## Rh on Zr's site in amorphous ZrB2, mean over sites
r²SCAN results
remark: not checked against measurements; a learned potential made the glass; some hops differ from the host atom's; sites were chosen for an easy hop of the host's atom
binding energy to a neighbouring Zr vacancy (positive if they attract): 0.11 eV
activation energy of the vacancy hop relative to Zr's own (barrier difference less binding): -0.16 eV

## substitutional Mo on the Zr site in amorphous ZrB2, mean over sites
r²SCAN results
remark: not checked against measurements; a learned potential made the glass; sites were chosen for an easy hop of the host's atom
binding energy to a neighbouring Zr vacancy (positive if they attract): 0.01 eV

## substitutional Cu on the Zr site in amorphous Ru50Zr50, mean over sites
PBEsol on r2SCAN geometries results
remark: not checked against measurements; a learned potential made the glass; only 1 site gave a value; sites were chosen for an easy hop of the host's atom
binding energy to a neighbouring Zr vacancy (positive if they attract): -0.14 eV
barrier to hop into a neighbouring Zr vacancy: 0.37 eV

## substitutional Cu on the Zr site in amorphous ZrB2, mean over sites
r²SCAN results
remark: not checked against measurements; a learned potential made the glass; some hops differ from the host atom's; sites were chosen for an easy hop of the host's atom
binding energy to a neighbouring Zr vacancy (positive if they attract): 0.19 eV

## substitutional Ru on the Zr site in amorphous Ru50Zr50, mean over sites
r²SCAN results
remark: not checked against measurements; a learned potential made the glass; only 1 site gave a value; sites were chosen for an easy hop of the host's atom
binding energy to a neighbouring Zr vacancy (positive if they attract): -0.16 eV
barrier to hop into a neighbouring Zr vacancy: 0.62 eV